Calculated properties

Compound & Symmetry & Case & Theory & Near-Fermi-level density of states (DOS, window half-width ≈ 0.4 eV) [states/eV per atom] \\
\hline
In$_4$Te$_3$ & R$\bar{3}$m, #166 & Cl substitutional on Te (site 2 of 2), doped with 8.33% chlorine & DFT (PBE) & 0.413 \\
Ge5SiC2 & R3m & B substituting for Si, 1 in 4 & DFT (LDA) & 0.106 \\